crystal, symmetry, functional, elastic-constant Debye temperature TD [K]
MnRu2As, Fm-3m, PBEsol, 439.7
Ti6As2O, C2/m, PBEsol, 510.5
MgHf2In3, Cmmm, PBEsol, 283.9
Ta5Tl3, Cmmm, PET-OMat-S (machine-learned potential), 221.4
Sc4PS2, Cmcm, MACE-MPA-0 (machine-learned potential), 456.7
Ca2LaInS4, P2/m, MACE-MPA-0+D3(BJ) (machine-learned potential), 289.0
TiCoAs, Pnma, PBEsol, 523.6
ZrGa2Al, I-4m2, PBEsol, 464.1
VNiGa, I4mm, PBEsol, 456.2
Zr5S2, C2/c, PBEsol, 322.6
In5GaAs2Sb4, C2, PBEsol, 213.7
SnGe4Si, Cm, SevenNet-l3i5 (machine-learned potential), 262.0
Mg6Si2SO, C2/m, MACE-MPA-0 (machine-learned potential), 295.2
MnNi4Si2Ge4, I-42m, MACE-MPA-0 (machine-learned potential), 364.6
ScNiLiAl, Imm2, r²SCAN, 499.5
TiMo3, Immm, PBEsol, 425.6